DFT results

PBE gives AuGa (Pnma) a density of states within about 0.4 eV of the Fermi level of 0.281 states/eV per atom. PBEsol gives a neutral H interstitial in rhombohedral Sb (R-3m) (32-atom cell) (remark: doubtful) a density of states within about 0.4 eV of the Fermi level of 0.274 states/eV per atom. LDA gives La substituting for Ti in 1T-TiSe2 (P-3m1) (1 in 9) a density of states within about 0.4 eV of the Fermi level of 0.338 states/eV per atom. PBE gives a W-for-Nb substitution in niobium monoarsenide (NbAs) (P6̄m2) (1 in every 18 substituted) a density of states within about 0.4 eV of the Fermi level of 0.275 states/eV per atom. PBE predicts that Ti₃Ta₃C₄N₂ (P4mm) has a density of states within about 0.4 eV of the Fermi level of 0.360 states/eV per atom. r²SCAN+SOC predicts that a neutral Si vacancy (next to 3 Mo, 5 Si and 2 W) in W2MoSi6 (Fmmm) (27-atom cell) has a density of states within about 0.4 eV of the Fermi level of 0.330 states/eV per atom. PBE gives Fe7Ni (Im-3m) a density of states within about 0.4 eV of the Fermi level of 0.940 states/eV per atom, a spin polarisation near the Fermi level of -21.06 % and a largest spin moment on one atom of 2.551 μB. LDA predicts that TiMoTe4 (P-6m2) (under +1.5% of biaxial strain in the (0001) plane) has a density of states within about 0.4 eV of the Fermi level of 0.397 states/eV per atom. PBEsol predicts that a S-for-N substitution in molybdenum mononitride (MoN) (P6₃/mmc) (1 in every 16 substituted) has a density of states within about 0.4 eV of the Fermi level of 0.448 states/eV per atom. r²SCAN gives a W-for-Nb substitution (3-fold site) in Ta₂NbN₃ (P3) (1 in every 6 substituted) a density of states within about 0.4 eV of the Fermi level of 0.138 states/eV per atom. optB88-vdW predicts that a P-for-Se substitution in ordered HfSe₀.₅Te₁.₅ (P3m1) (1 in every 4 substituted) has a density of states within about 0.4 eV of the Fermi level of 0.364 states/eV per atom. revPBE predicts that NbTiN2 (P4/mmm) has a density of states within about 0.4 eV of the Fermi level of 0.447 states/eV per atom.